First-principles data

| compound | case | method | remark | result |
|---|---|---|---|---|
| gaseous Hf(EtCp)(NMe2)2 | name: bis(dimethylamido)(ethylcyclopentadienyl)hafnium | r2SCAN-D4//ωB97X-D3(BJ) | not checked against measurements | vertical ionization energy 5.43 eV; adiabatic ionization energy (the cation is rearranged) 4.91 eV |
| gaseous OsS2 | name: osmium disulfide | PBE0-D3(BJ)//ωB97X-D3(BJ) | not checked against measurements | vertical ionization energy 8.76 eV; adiabatic ionization energy 8.67 eV; vertical electron affinity 2.51 eV; adiabatic electron affinity 2.84 eV |
| gaseous PtMe2(cod) | name: (1,5-cyclooctadiene)dimethylplatinum | r2SCAN-D4//ωB97X-D3(BJ) | not checked against measurements | vertical ionization energy 7.63 eV; adiabatic ionization energy 7.43 eV |
| gaseous AlCl(NMe2)2 | name: chlorobis(dimethylamido)aluminium | r2SCAN-D4//ωB97X-D3(BJ) | this method's mean absolute error is over its lab check's limit | vertical ionization energy 7.58 eV |
| gaseous ZnH(CF3) | name: hydrido(trifluoromethyl)zinc | B2GP-PLYP-D3(BJ)//ωB97X-D3(BJ) | not checked against measurements | vertical ionization energy 11.07 eV; adiabatic ionization energy 10.18 eV; adiabatic electron affinity 0.26 eV; anion vertical detachment energy 1.26 eV |
| gaseous PH2(tBu) | name: (tert-butyl)phosphine | B2GP-PLYP-D3(BJ)//ωB97X-D3(BJ) | - | vertical ionization energy 9.15 eV |
| gaseous Br2 | name: bromine | CCSD(T)//ωB97X-D3(BJ) | - | vertical ionization energy 10.44 eV; adiabatic ionization energy 10.42 eV |
| gaseous GaMe2(OMe) | name: methoxodimethylgallium | r2SCAN-D4//ωB97X-D3(BJ) | not checked against measurements | vertical ionization energy 9.18 eV; adiabatic ionization energy 8.59 eV |
| gaseous GaMe2(NC4H8) | name: dimethyl(pyrrolidino)gallium | ωB97M-V//ωB97X-D3(BJ) | - | vertical ionization energy 7.79 eV |
| gaseous GeCl(NH2)2 | name: diamidochlorogermanium | B2GP-PLYP-D3(BJ)//ωB97X-D3(BJ) | not checked against measurements | vertical ionization energy 8.27 eV; adiabatic ionization energy 6.79 eV; vertical electron affinity 1.46 eV; adiabatic electron affinity 2.40 eV; anion vertical detachment energy 3.46 eV |
| gaseous ScCl2(OMe) | name: dichloro(methoxo)scandium | B2GP-PLYP-D3(BJ)//ωB97X-D3(BJ) | not checked against measurements | vertical ionization energy 11.00 eV; adiabatic ionization energy 10.21 eV; vertical electron affinity 0.90 eV; adiabatic electron affinity 1.12 eV; anion vertical detachment energy 1.35 eV |
| gaseous In(EtCp)Me2 | name: (ethylcyclopentadienyl)dimethylindium | ωB97M-V//ωB97X-D3(BJ) | not checked against measurements | vertical ionization energy 7.72 eV; adiabatic ionization energy (the cation is rearranged) 7.12 eV; adiabatic electron affinity (the anion is rearranged) 0.51 eV; anion vertical detachment energy (the anion is rearranged) 1.50 eV |
| gaseous MoCpBr | name: bromo(cyclopentadienyl)molybdenum | ωB97M-V//ωB97X-D3(BJ) | not checked against measurements | vertical ionization energy 6.78 eV; adiabatic ionization energy 6.60 eV; vertical electron affinity 0.93 eV; adiabatic electron affinity 1.00 eV; anion vertical detachment energy 0.98 eV |
| gaseous YCl3(AsH3) | name: (arsine)trichloroyttrium | CCSD(T)//ωB97X-D3(BJ) | not checked against measurements | vertical ionization energy 11.15 eV; adiabatic ionization energy 9.76 eV; vertical electron affinity 0.37 eV; adiabatic electron affinity 1.02 eV; anion vertical detachment energy 1.42 eV |
| gaseous IrOCl2 | name: dichlorooxoiridium | PBE0-D3(BJ)//ωB97X-D3(BJ) | not checked against measurements | vertical ionization energy 9.85 eV; adiabatic ionization energy 9.67 eV; adiabatic electron affinity 2.75 eV; anion vertical detachment energy 3.37 eV |
| gaseous HfF2(NH2) | name: amidodifluorohafnium | PBE0-D3(BJ)//ωB97X-D3(BJ) | not checked against measurements | vertical ionization energy 7.48 eV; adiabatic ionization energy 7.19 eV; vertical electron affinity 0.68 eV; adiabatic electron affinity 0.68 eV; anion vertical detachment energy 0.97 eV |
| gaseous RuMe | name: methylruthenium | CCSD(T)//ωB97X-D3(BJ) | not checked against measurements | vertical ionization energy 7.46 eV; vertical electron affinity 0.81 eV; adiabatic electron affinity 0.83 eV; anion vertical detachment energy 0.82 eV |
| gaseous Ga(OH2) | name: aquagallium | B2GP-PLYP-D3(BJ)//ωB97X-D3(BJ) | not checked against measurements | vertical ionization energy 5.17 eV; adiabatic ionization energy 5.08 eV; adiabatic electron affinity (the anion is in loosely held pieces) 0.37 eV; anion vertical detachment energy (the anion is in loosely held pieces) 0.54 eV |
| gaseous GaClBr | name: bromochlorogallium | B2GP-PLYP-D3(BJ)//ωB97X-D3(BJ) | not checked against measurements | vertical ionization energy 9.03 eV; adiabatic ionization energy 7.94 eV; vertical electron affinity 2.39 eV; adiabatic electron affinity 3.05 eV; anion vertical detachment energy 3.60 eV |
| gaseous SO2I2 | name: diiododioxosulfur | ωB97M-V//ωB97X-D3(BJ) | not checked against measurements | vertical ionization energy 10.09 eV; adiabatic ionization energy (the cation is in loosely held pieces) 7.94 eV; vertical electron affinity 2.26 eV; adiabatic electron affinity 3.48 eV |
| gaseous Zn(SiH3) | name: (silyl)zinc | PBE0-D3(BJ)//ωB97X-D3(BJ) | not checked against measurements | vertical ionization energy 7.13 eV; adiabatic ionization energy 6.90 eV; vertical electron affinity 0.94 eV; adiabatic electron affinity 1.25 eV; anion vertical detachment energy 1.48 eV |
| gaseous TaCl4(OSiH3) | name: tetrachloro(siloxo)tantalum | PBE0-D3(BJ)//ωB97X-D3(BJ) | not checked against measurements | vertical ionization energy 10.50 eV; adiabatic ionization energy 9.67 eV; vertical electron affinity 1.91 eV; adiabatic electron affinity 2.20 eV; anion vertical detachment energy 2.60 eV |
| gaseous BO | name: boron monoxide | CCSD(T)//ωB97X-D3(BJ) | not checked against measurements | vertical ionization energy 12.99 eV; adiabatic ionization energy 13.02 eV; vertical electron affinity 2.46 eV; anion vertical detachment energy 2.54 eV |
| gaseous CoHCl | name: chlorohydridocobalt | r2SCAN-D4//ωB97X-D3(BJ) | not checked against measurements | vertical ionization energy 10.14 eV; adiabatic ionization energy (the cation is rearranged) 8.80 eV; vertical electron affinity 2.21 eV; adiabatic electron affinity 2.21 eV; anion vertical detachment energy 2.26 eV |